methyl-terminated amorphous SiO2 with residual OH (2.8 Si-CH3 and 1.4 OH per nm²), a model of SiOCH, reaction O-H* + Ru(EtCp)2 → O-Ru(EtCp)* + EtCpH (Ru(EtCp)2 = bis(ethylcyclopentadienyl)ruthenium) at a full inhibitor layer of bis(dimethylamino)dimethylsilane (bound by SiMe2(NMe2)2 + H* → SiC4H12N* + C2H7N; 0.7 per nm²), slab cell with a surface area of 1.45 nm² | ωB97M-V//r2SCAN+rVV10 (remark: not checked against measurements; an unconfirmed saddle; one patch of a glass that a learned potential made; the slab may have a lower form) | transition-state level, with the zero of energy at the separated reactants 1.93 eV | activation energy from the adsorbed state 2.81 eV | change in transition-state energy on inhibition, inhibited minus uninhibited, most favourable site on each surface 0.49 eV